Calculated properties

crystal & space group & theory & In$_{2}$PSb–Ga$_{2}$PSb mixing energy (P$\bar{4}$m2 endmembers as reference) [meV/atom] \\
\hline
ordered In$_{0.75}$Ga$_{0.25}$P$_{0.5}$Sb$_{0.5}$ & No. 42 & PBE+D3(BJ) & 5.586 \\